LAK on r2SCAN geometries predicts that an In atom (bonded to 6 O at 2.09 to 2.25 Å) in InGaZnO4 in the amorphous state (defect-free, quenched sample 3) (remark: such values missed their lab check, which had only other elements; a learned potential made the glass) has a ¹¹⁵In C_Q of 218 MHz.
transition-state theory on RPBE//r2SCAN+rVV10 gives the ligand transfer O* + SO2Cl2 → O-SO2Cl* + Cl*, which hands Cl to a top Si atom (originally bonded to 4 O) on amorphous SiO2 with 1.4 free OH per nm² (1.45 nm² cell) (remark: not checked against measurements; one patch of a glass that a learned potential made; the site is in a strained three-membered ring; the surface is metastable, as it has a lower form) a lg(r/s⁻¹) per free surface site at 150 °C, starting from the gas at a pressure of 1 Torr of -31.1, a lg(r/s⁻¹) per free surface site at 250 °C, starting from the gas at a pressure of 1 Torr of -25.1 and a lg(r/s⁻¹) per free surface site at 350 °C, starting from the gas at a pressure of 1 Torr of -21.0.
PBE0-D3(BJ)//ωB97X-D3(BJ) predicts that the gas-phase dissociative electron attachment e⁻ + Hguan → guan⁻ + H (parent molecule: N,N'-diisopropyl-N'',N''-dimethylguanidine, guan: the neutral radical of the N,N'-diisopropyl-2-dimethylamidoguanidinato ligand) (remark: not checked against measurements) has a thermochemical threshold at 0 K of 2.11 eV.
r²SCAN predicts that H_i defect in amorphous In-Ga-Zn oxide, cation ratio In:Ga:Zn = 2:1:2 (charge +1, as a hydroxyl whose O is bonded to In at 2.14 Å, In at 2.14 Å, with the next O 1.79 Å from H) (remark: a learned potential made the glass; this method's wavenumbers just missed their lab check) has a ν_O-H (harmonic) of 3394 cm⁻¹, an interatomic distance of the O–H bond of 0.982 Å and a Bader charge of H of 0.60 e.
PBEsol ΔSCF on HSE06 geometries predicts that an O atom (bonded to 1 Si at 1.63 Å and 1 Ti at 1.78 Å with an angle of 170°; bonded to the added Ti; 0.6 Å into the amorphous SiO2 from the interface) at Ti on Hf's site (charge 0; 0.4 Å into the amorphous HfO2 from the interface) in a stack of amorphous HfO2 film on amorphous SiO2 (remark: atoms' shifts narrowly missed their lab check; one small model of the interface) has an O 1s core-level shift (CLS) referenced to the same atom in the defect-free cell of -0.30 eV, an initial-state contribution to the O 1s core-level shift relative to the same atom without the defect of 0.00 eV and a final-state component of the O 1s CLS vs. the same atom in the defect-free cell of -0.30 eV.
GGA-PBEsol predicts that rutile-type TiO2 ((101) film strained 25% of the way to the lattice of WO2, space group P1, the ideal rutile cell's axes) (remark: the same calculation in PBEsol on the r2SCAN+rVV10 structure missed its lab check; its symmetry isn't settled) has an optical dielectric constant along the a axis of 6.97, an ε∞ (E ∥ b) of 7.07 and a c-axis electronic dielectric constant of 8.70.
LAK on r2SCAN geometries gives an O atom (neighbours Ga at 1.84 Å (which has 4 O), Ga at 1.84 Å (3 O), Ga at 2.03 Å (5 O); 3.23 Å from the defect) at an O vacancy holding one H (charge 0; as H on metal; the missing O was bonded to 2 Ga and 1 Zn; nearest metals Ga at 1.6 Å, Ga at 1.9 Å, Zn at 2.2 Å, Ga at 3.2 Å and Ga at 3.3 Å) in a-In–Ga–Zn–O with cation ratio In:Ga:Zn = 1:3:2 (remark: not checked against measurements; a learned potential made the glass; this form is never the stable one in HSE06) a ¹⁷O a_iso of -54.4 MHz, a smallest-magnitude principal value of the ¹⁷O hyperfine tensor of -45.2 MHz, a principal value of A(¹⁷O) with the second-largest magnitude of -45.4 MHz and an oxygen-17 principal hyperfine parameter A of largest magnitude of -72.6 MHz.
r2SCAN ΔSCF gives a Zn atom (with a share of the trapped electrons; neighbours O at 2.03, 2.03 and 2.05 Å; nearest metal Zn at 2.49 Å; 2.82 Å from the defect) at an O vacancy holding one H (charge -1; as H on metal; the missing O was bonded to 1 In and 2 Zn; nearest metals Zn at 1.8 Å, In at 2.1 Å, Zn at 2.8 Å, Zn at 2.8 Å and Zn at 3.0 Å) in a-In–Ga–Zn–O with cation ratio In:Ga:Zn = 1:3:6 (remark: not checked against measurements; a learned potential made the glass; it may ionize in a larger cell; metals trap two of the electrons, and in HSE06 such forms are almost never as stable as charge +1; without the cell's charged background, about 0.2 eV higher per unit of positive charge) a Zn 2p core-level binding energy shift relative to the Zn average in the defect-free film of -0.23 eV.
LAK on r2SCAN geometries gives heavily As-doped Si3Ge (P-4m2) with 1.56% substitution on the Ge sublattice (1.9×10²⁰ cm⁻³) (ordered alloy, periodic array of neutral dopants, at the undoped r2SCAN lattice, no spin-orbit coupling) (remark: not checked against measurements) a theoretical intrinsic band gap of the host material of 0.929 eV.
rev-vdW-DF2 gives CNH* dissociation into NH* and C* on Mo(110) (remark: not checked against measurements) a reaction energy for separately adsorbed reactants and products of -1.06 eV.
r2SCAN+rVV10//rev-vdW-DF2 predicts that the reaction Co(Me-amd)2* → Co(CH3NC(CH3)NCH2)(Me-amd)* + H* on Co/Si-terminated CoSi(100) precovered with 6.4 Cl per nm² (1.56 nm² cell, Me-amd: N,N'-dimethylacetamidinate) (remark: the same calculation in rev-vdW-DF2 missed its lab check on clean surfaces' barriers; the energy of spin polarization is rev-vdW-DF2's; the clean surface was searched harder than the layer; the slab's lower magnetic state isn't used; may be bound too weakly, as this method favours another spin; it binds differently on the clean surface) has a change in transition-state energy from the clean surface, with both energies relative to the gas of 2.82 eV.
HSE gives polar orthorhombic (Pca21) HfO2 with Al on 6.25% of the cation sites, compensating vacancies on 1.56% of the O sites and uncompensated vacancies on 3.12% of the O sites (stress-free, one quasi-random Hf30Al2O61 cell) (remark: not checked against measurements) a K_VRH of 211 GPa and an isotropic aggregate shear modulus, (GV + GR)/2 of 101 GPa.
r2SCAN-D4//ωB97X-D3(BJ) gives the gas-phase dissociative electron attachment e⁻ + Sn(OH)(acac) → Sn(acac) + OH⁻ (acac: acetylacetonato) (remark: not checked against measurements) a thermochemical threshold at 0 K of 2.38 eV.
optB88-vdW//rev-vdW-DF2 predicts that SiIN(C(CH3)(NCH(CH3)2))(CH(CH3)2) adsorbed on the (111) surface of NiSi terminated by both Ni and Si (remark: the same calculation in rev-vdW-DF2 missed its lab check; the surface itself rearranges) has an E_form relative to CH4, NH3, SiH4, HI and H2 gases of 3.34 eV.
optB86b-vdW predicts that an antiparallel-stacked SnSe2 bilayer (interlayer sliding, AbC AcB → AbC BaC) (sites lettered from the bottom, anions in capitals) (remark: not checked against measurements; sensitive to the choice of valence shells) has an interlayer binding energy per unit area of 21.35 meV/Å^2, a sliding activation barrier Ea of 25.27 meV per unit cell, an interlayer sliding barrier per unit area of 1.989 meV/Å^2 and a τ_max for interlayer sliding of 454 MPa.
r²SCAN gives slip by 1/6[11-2] on (111) in Rh (Fm-3m) a length of the slip vector, b of 1.552 Å.
ωB97M-V//ωB97X-D3(BJ) gives the gas-phase dissociation AlMe2(tBu)⁻ → AlMe2 + tBu⁻ (remark: not checked against measurements; the ion is at best metastable) a D(0 K) of 3.16 eV.
TASK on r2SCAN+rVV10 geometries gives the Pt(001)/P4mm-BaTiO3(001)/Pt(001) junction in short circuit (16 cation planes thick, ending in TiO2 below and BaO above, fcc Pt strained to fit the film, abrupt single-domain model, polarized toward the top interface) (remark: not checked against measurements) a normal component of the electric field within the film (negative if directed against the polarisation) of 2.1 MV/cm.
r2SCAN on r2SCAN+rVV10 geometries predicts that (Sc_Al, O_N) defect pair at the 180° domain wall parallel to (10-10) in hexagonal wurtzite AlN (the zigzag inversion boundary IDB*, charge +1, defect at (0.333, 0.667, 0) and (-0.333, 0.333, 0) of the non-polar parent's cell, one defect per 185 Å² of wall, wall moving held flat) (remark: not checked against measurements; the path didn't fully converge; uncorrected for its images' field, which can attract the wall) has an Ea for domain-wall motion past the defect (overall, easy direction) of 6.237 eV and an overall energy barrier for the domain wall to pass the defect, harder direction of 6.246 eV.
CCSD(T)//PBE0-D3(BJ) predicts that the gas-phase reaction ZrCl2(OH)2 → ZrCl2(OH) + OH (remark: not checked against measurements) has a BDE at 298 K of 522.9 kJ mol⁻¹.
r2SCAN ΔSCF on r2SCAN+rVV10 geometries predicts that a Ti atom (bonded to 4 Br, and to 3 O of the surface) of intact adsorbed TiBr4 on hydroxylated (0001) surface of α-Al2O3 with a bridging OH density of 15.3 nm⁻² (coverage 0.73 per nm²) (remark: not checked against measurements; less sure, as electrons probably drifted into a level that the hole pulls down; less sure for a transition metal in a compound) has a ΔBE(Ti 2p3/2) vs. gas-phase TiBr4 (reference Ti bonded to 4 Br) of -2.28 eV and a final-state contribution to the Ti 2p3/2 core-level shift relative to Ti bonded to 4 Br in gas-phase TiBr4 of -1.37 eV.
r²SCAN gives a free-standing 0.47 nm diameter [010] nanowire of Ni2Si (Pnma) (6 atoms per repeat, as Ni4Si2) (remark: not checked against measurements) an excess energy with respect to bulk at 0 K of 1.353 eV/atom and an excess energy per unit nominal surface area at 0 K of 2.39 J/m^2.
HSE06 on r2SCAN geometries gives an In atom (bonded to 6 O at 2.07 to 2.35 Å) in amorphous In-Ga oxide (In:Ga = 3:1) (defect-free, quenched sample 1) (remark: such values missed their lab check, which had only other elements; a learned potential made the glass) a ¹¹⁵In C_Q of 243 MHz.
r2SCAN+rVV10 gives EtOH adsorbed on bare TiN(111), ending in Ti (coverage 1.08 per nm², intact) (remark: the slab's magnetism is unchecked; the slab's magnetism is probably much exaggerated; at best metastable, as a reacted form is lower in r2SCAN+rVV10) a shortest bond length between an O atom of the adsorbate and an Ti atom of the surface of 2.29 Å, a largest change in C-O bond length on adsorption of 0.057 Å and a largest change in O-H bond length on adsorption of 0.022 Å.
RPBE on rev-vdW-DF2 geometries gives isolated Mo atom on a suspended pristine 1H-NbS2 monolayer (remark: the same calculation in r2SCAN+rVV10 missed its lab check) a maximum binding energy over all sites, relative to the free atom (positive = bound) of 4.52 eV and a transition-state energy for penetration relative to the free atom of -2.44 eV.
PBEsol on HSE06 geometries gives the model's 2 O atoms bonded to two Ga and two Zn in the amorphous In3GaZn2O8 in a stack of amorphous Al2O3 film on amorphous In3GaZn2O8 (remark: atoms' shifts narrowly missed their lab check; one small model of the interface) a ⟨ΔEB⟩ of O 1s (initial state, zero at the mean line inside the amorphous In3GaZn2O8) of 0.68 eV, a minimum initial-state O 1s core-level shift relative to the mean line inside the amorphous In3GaZn2O8 of 0.60 eV and a max initial-state ΔEB(O 1s) relative to the average EB inside the amorphous In3GaZn2O8 of 0.77 eV.
r2SCAN molecular dynamics gives the recoil ejection of Cl from the surface of initially bare Si(100), with buckled dimers (p(2×2)), then modified (added Cl: 1.7 per nm²) (kick along the outward normal to the Cl atom, which has 1 Cl-Si bond to the surface and is outermost, 1.18 nm² cell at 0 K, one trajectory after a recoil of 5.063 eV) a potential energy gain after 10.15 fs of 0.91 eV, a potential energy gain after 22.47 fs of 2.08 eV, a potential energy gain after 37.7 fs of 3.07 eV, a potential energy gain after 57.33 fs of 3.79 eV and a potential energy gain after 80.94 fs of 4.04 eV.
RPBE on rescaled r2SCAN geometries gives a neutral Cu vacancy defect in tetragonal Al2Cu (I4/mcm) (removed Cu referred to the pure element) (remark: not checked against measurements) an E_f of 1.02 eV.
GGA-PBEsol predicts that the band of the N-H stretch of hydrogen-bonded NH bonded to Hf and Si (one mode per cell) at the reacting site after the step N-H* + Hf(MeCp)2Me(OMe) → N-Hf(MeCp)2(OMe)* + CH4 on β-Si3N4(0001) with NH2 and NH coverages of 6.0 and 6.0 nm⁻² (1.5 nm² cell) (remark: not checked against measurements; the product may have lower forms) has an out-of-plane IR intensity per cell of 79 km/mol.
LDA gives a stack of α-In2Se3 (fourfold side down), α-In2Se3 (fourfold side down) and α-In2Se3 (fourfold side up) (bottom to top) in AbBcA CbBaC AcBbA stacking (sites lettered from the bottom, anions in capitals) (remark: not checked against measurements; rough, as the gap is nearly or fully closed; the LDA lacks long-range dispersion) an interlayer adhesion energy per interface of 11.07 meV/Å^2.
HSE predicts that a Ge3≡Ge• dangling bond near the GeO2/Ge(001) interface (0.9 Å into the Ge from interface 1, total charge 0, reaction: Ge• + H2 → Ge-H + H) (remark: one path at one site in one model; not checked against measurements) has a forward reaction barrier of 1.47 eV, a reverse reaction barrier of 0.04 eV and a reaction energy of 1.43 eV.
HSE06 on r2SCAN+rVV10 geometries gives a suspended 2-cation-layer-thick membrane cut parallel to the (010) plane of polar orthorhombic HfO2 (Pmn2_1) (indexed on a 3.4 × 5.1 × 3.8 Å cell, bare) (remark: not checked against measurements; the k-mesh can miss a band edge) a mean ionization potential (IP) of the top and bottom surfaces of 9.01 eV, a mean electron affinity of the two faces of 2.71 eV and a theoretical electronic band gap (counting any surface states) of 6.30 eV.